First-principles data

When the elementary step N2H4* → NH2NH* + H* on O-covered Mo(110) with 10.7 preadsorbed O atoms per nm² (lateral cell area: 1.12 nm²) is calculated with harmonic transition-state theory on rev-vdW-DF2 (remark: this method missed its lab check on clean surfaces' barriers; the layer rearranges into a lower form than its reference; the layer has a lower arrangement that the search missed; the barrier may be too high, as the path starts above the reactants' lowest state), the log10(k_rev/s⁻¹) at 300 °C, per site at unit coverages is -2.7.
We ran harmonic transition-state theory on r2SCAN+rVV10//rev-vdW-DF2 on Al(CH3)2F* dissociation into Al(CH3)F* and CH3* on Ru(0001) (remark: the same calculation in rev-vdW-DF2 missed its lab check on barriers; no saddle, as the path falls straight to the products; a reactant or product has no intact minimum) and found that its log10(k_rev/s⁻¹) at 300 °C, per site at unit coverages is 10.5.
We ran harmonic transition-state theory on r2SCAN+rVV10//rev-vdW-DF2 on SiCl2I2* dissociation to SiClI2* + Cl* over the hexagonal MoSi2(10-11) surface with Si termination (remark: the same calculation in rev-vdW-DF2 missed its lab check on barriers; the surface itself rearranges; an earlier saddle may be higher) and found that its log10(k_rev/s⁻¹) at 300 °C, per site at unit coverages is -2.5.